DFT results

## Cs2CaTeS (Ima2)
optB88-vdW results
formation energy: -1.52 eV per atom

## PbSn3Te3Se (Amm2)
MS-PBEl results
formation energy: -0.30 eV per atom

## Ge1 O4 Pb1 (I-4m2, no. 119)
r²SCAN results
formation energy: -1.20 eV per atom

## Al3 Mo1 Ru4 (P4/mmm, no. 123)
MS0 results
formation energy: -0.68 eV per atom

## Mn2 Pd1 Zr3 (P4/mmm, no. 123)
r²SCAN results
formation energy: -0.20 eV per atom

## Au3 Ir1 (Pm-3m, no. 221)
r²SCAN results
formation energy: 0.38 eV per atom

## Mg1 Pd2 Sr1 Zn1 (I-4m2, no. 119)
PET-MAD-S 1.6 (machine-learned potential) results
formation energy: -0.61 eV per atom

## SnPb5Si4Ge2 (Cm)
HSE results
formation energy: 0.30 eV per atom

## Al1 B4 Zn1 (P6/mmm, no. 191)
r²SCAN results
formation energy: 0.08 eV per atom

## C4 Ge2 Pb1 Sn5 (P1, no. 1)
PET-MAD-S 1.6 (machine-learned potential) results
formation energy: 0.72 eV per atom

## As3 C2 Cu1 (Cmcm, no. 63)
r2SCAN+D3(BJ) results
formation energy: 0.97 eV per atom

## C1 Cr1 Ta1 (P3m1, no. 156)
rMS-RPBEl results
formation energy: -0.20 eV per atom

## Ga1 P1 Sc2 (Cmcm, no. 63)
r2SCAN+D3(BJ) results
formation energy: -1.22 eV per atom

## Fe1 Mn2 (C2/c, no. 15)
r²SCAN results
formation energy: 0.51 eV per atom

## Cs1 Lu1 Te2 (R-3m, no. 166)
r2SCAN+D3(BJ) results
remark: doubtful: it includes the strain energy of another functional's geometry
formation energy: -1.58 eV per atom

## C3 Hf1 N3 V5 (P3m1, no. 156)
HSE results
remark: doubtful: it includes the strain energy of another functional's geometry
formation energy: -0.75 eV per atom

## Ge1 La2 O6 Ti1 (R-3, no. 148)
rSCAN results
remark: doubtful: it includes the strain energy of another functional's geometry
formation energy: -3.06 eV per atom

## Ga1 O1 Sr3 (Pm-3m, no. 221)
MACE-MPA-0 (machine-learned potential) results
formation energy: -1.28 eV per atom

## ScTaO4 (I-4m2)
r²SCAN results
formation energy: -3.48 eV per atom

## ordered GaP$_{0.5}$As$_{0.5}$ (Cm, no. 8)
PET-MAD-S 1.6 (machine-learned potential) results
formation energy: -0.46 eV per atom

## Mg1 Pb1 Se2 (P-3m1, no. 164)
vdW-DF-cx results
formation energy: -0.94 eV per atom

## ordered InP$_{0.4}$As$_{0.6}$ (I-4m2, no. 119)
HSE results
formation energy: -0.35 eV per atom

## InCdBiBr5Cl (P1)
rev-vdW-DF2 results
remark: doubtful: it includes the strain energy of another functional's geometry
formation energy: -1.00 eV per atom

## Al2 Co2 Ga1 Ir1 (I4/mmm, no. 139)
HSE results
remark: doubtful
formation energy: -0.59 eV per atom